With DFT-HSE06, we obtain for a freestanding sheet of BiSb<sub>3</sub>S<sub>3</sub>Te<sub>3</sub> (under an in-plane biaxial strain of +6%) a calculated band gap of 0.80 eV.
Calculations on Sr<sub>2</sub>NbZrO<sub>6</sub> (No. 123) with DFT-PBEsol yield a formation energy of -3.15 eV per atom.
Calculations on ordered Ga<sub>1.5</sub>Al<sub>0.5</sub>BN<sub>3</sub> (No. 187) with vdW-DF-cx (remark: doubtful: it includes the strain energy of another functional's geometry) yield a formation energy of -0.24 eV per atom.
Calculations on ordered In<sub>0.5</sub>Al<sub>0.5</sub>P (No. 160) (ε_[11-20] = -2.4%, uniaxial) with DFT-r2SCAN yield a volume of 22.8 Å³ per atom.